crystal, symmetry, case, theory, remark, result
amorphous indium gallium oxide with an atomic In:Ga ratio of 1:1, -, "O atom (bonded to 1 In and 3 Ga; 2.64 Å from the defect) at interstitial H (charge -1; as H on metal; nearest metals Ga at 1.7 Å, Ga at 2.2 Å, In at 2.3 Å, In at 2.9 Å and Ga at 3.1 Å)", r2SCAN, "not checked against measurements; a learned potential made the glass; usually not the lowest form at this charge; includes a lasting rearrangement of the glass; without the cell's charged background, about 0.2 eV higher per unit of positive charge; with the core hole its sign may differ", initial-state O 1s core-level shift (CLS) from the mean O binding energy in the defect-free film -0.14 eV; defect-induced initial-state shift in the O 1s binding energy of the same atom -0.14 eV
cubic nickel monoaluminide (NiAl), Pm-3m, "crystal surface cut parallel to the (6 5 -1) plane, unreconstructed, vicinal to (110)", RPBE on rescaled PBEsol geometries, not checked against measurements, electron work function 4.53 eV
amorphous Al2O3 surface with an OH density of 7.2 nm⁻², -, "reaction O-H* + MoCp2H2 → O-MoH2(C5H5)* + CpH (MoCp2H2 = bis(cyclopentadienyl)dihydridomolybdenum) at a full inhibitor layer of acetic acid (bound by AcOH + OH* → C2H3O2* + H2O; 5.4 per nm²), less one molecule per cell,, 1.11 nm² cell", r2SCAN+rVV10, an unconfirmed saddle; one patch of a glass that a learned potential made; the reference layer relaxed to a lower form; the slab has a lower form, net Bader charge of the reacting O atom at the TS -1.37 e; net Bader charge of the reacting H atom at the TS 0.44 e; net Bader charge of the reacting Mo atom at the TS 1.56 e; net Bader charge of the reacting C atom at the TS -0.20 e
one Cl atom replacing one O atom in amorphous In-Zn oxide (In:Zn atomic ratio 2:1), -, -, HSE06 (relaxed in HSE06), a learned potential made the glass; not checked against measurements, "std. dev. of ΔE_r among sites (O vacancy filling, reactant ½Cl2, charge state +2 to +1, Fermi level at the CB minimum) 0.91 eV"
Mo deposition on an Mo(110) substrate by thermal ALD with sequential exposures to MoO2I2 and then N2H4, -, "doses: 10 Pa for 2 s then 100 Pa for 10 s, with 5 s purges", a mean-field microkinetic model on r2SCAN+rVV10//rev-vdW-DF2 (worse than guessing on published processes), "this model missed its lab check; saturation is unsure, as dense layers rebuild the surface; no growth of Mo, with solid MoN favoured; that may be false, as this functional puts deposition too far uphill; not yet steady", net growth per cycle (GPC) of Mo at 100 °C 0.00 atoms/nm²
a-InGaZnO4 (cooling rate 270 K/ps), -, "Zn atom (bonded to 4 O at 1.93 to 1.97 Å), defect-free, quenched sample 1", r2SCAN with semicore states, such values missed their lab check; a learned potential made the glass, ⁶⁷Zn quadrupole coupling constant (C_Q) 16.9 MHz
gas-phase reaction Al(N(CH3)2)2Cp → AlH(N(CH3)2)Cp + CH3NCH2, -, -, CCSD(T)//PBE0-D3(BJ), not checked against measurements, molar reaction enthalpy at 298 K 143.7 kJ/mol
a-InGaZnO (In:Ga:Zn = 2:1:1), -, "O atom (bonded to 2 In and 2 Zn; 3.80 Å from the defect) at an O vacancy (charge 0; the missing O was bonded to 4 In; nearest metals In at 1.7 Å, In at 1.9 Å, In at 2.4 Å, In at 2.7 Å and In at 3.6 Å)", HSE06 on r2SCAN geometries, such values missed their lab check; a learned potential made the glass, ¹⁷O C_Q -2.90 MHz
the gas-phase dissociative electron attachment e⁻ + SiMeBr → SiBr⁻ + CH3, -, -, CCSD(T)//ωB97X-D3(BJ), not checked against measurements, 0 K thermochemical limit for the reaction 1.71 eV
tetragonal moly disilicide (MoSi2), I4/mmm, Cr incorporated on the Si sublattice, PBEsol, -, "local magnetic moment of the Cr defect atom, positive when parallel to the cell's total moment 2.44 μ_B"
amorphous In-Ga-Zn oxide (In:Ga:Zn = 4:1:1), -, "O atom (neighbours Ga at 1.86 Å (which has 4 O), In at 2.10 Å (5 O), In at 2.20 Å (6 O); 2.3 Å from the defect) at interstitial H (charge 0; as H on metal; nearest metals In at 2.2 Å, In at 2.6 Å, Ga at 2.6 Å, In at 2.7 Å and In at 3.0 Å)", LAK on r2SCAN geometries, a learned potential made the glass; the structure isn't a minimum in HSE06; this form is never the stable one in HSE06, s-orbital spin population in the atom's PAW sphere 0.003 electrons; spin-up minus spin-down p occupancy of the atom's PAW sphere 0.065 electrons
intermediate complex in the gas-phase oxidative addition reaction of IrCl(CO)2 with H2 yielding IrH2Cl(CO)2, -, "singlet, with both the old and the new bonds", PBE0-D3(BJ)//ωB97X-D3(BJ), not checked against measurements, enthalpy change from the free reactants at 298 K -42.5 kJ/mol
formation of cyclo[CH2CH2CH2CH2CH2CH]* and H* from cyclo[CH2CH2CH2CH2CH2CH2]* on the Co(0001) facet, -, -, optB88-vdW//rev-vdW-DF2, the same calculation in rev-vdW-DF2 missed its lab check, "E_TS − E_IS, with the adsorbed reactant as initial state 0.94 eV; apparent activation energy relative to the gas-phase reactant 0.24 eV"
a-InGaZnO (In:Ga:Zn = 1:1:4), -, "H atom (of a hydroxyl; nearest O at 0.976 and 2.20 Å; its O has Zn at 2.01 Å (which has 5 O), Zn at 2.05 Å (4 O), Zn at 2.12 Å (5 O)) at an O vacancy holding two H (charge +2; as one H on metal and a hydroxyl; the missing O was bonded to 4 Zn; nearest metals Zn at 2.0 Å, Zn at 2.3 Å, Zn at 2.3 Å, Zn at 2.3 Å and Zn at 3.5 Å)", LAK on r2SCAN geometries, "such values missed their lab check, which had only other elements; a learned potential made the glass", ²H quadrupole coupling C_Q (eQV_zz/h) 0.267 MHz; asymmetry parameter η of the electric field gradient tensor 0.04
a-InGaZnO (In:Ga:Zn = 2:2:1), -, "In atom (bonded to 6 O; to 5 O without the defect; 2.73 Å from the defect) at interstitial H (charge -1; as a hydroxyl; nearest metals Zn at 2.5 Å, In at 2.7 Å, Zn at 2.7 Å, In at 3.0 Å and Ga at 3.1 Å)", r2SCAN, "not checked against measurements; a learned potential made the glass; metals trap two of the electrons, and in HSE06 such forms are almost never as stable as charge +1; without the cell's charged background, about 0.2 eV higher per unit of positive charge; with the core hole its sign may differ", initial-state In 1s core-level shift (CLS) from the mean In binding energy in the defect-free film -0.16 eV; defect-induced initial-state shift in the In 1s binding energy of the same atom 0.21 eV
amorphous gallium zinc oxide with an atomic Ga:Zn ratio of 5:1, -, "Ga atom (with a share of the trapped electrons; neighbours O at 1.81, 1.84, 1.85 and 1.85 Å; nearest metal Ga at 2.80 Å; 2.34 Å from the defect) at an O vacancy (charge 0; the missing O was bonded to 2 Ga and 2 Zn; nearest metals Zn at 1.6 Å, Ga at 1.6 Å, Zn at 2.2 Å, Ga at 2.3 Å and Ga at 3.2 Å)", HSE06 ΔSCF on r2SCAN geometries, not checked against measurements; a learned potential made the glass, Ga 2p core-level binding energy shift relative to the Ga average in the defect-free film 0.31 eV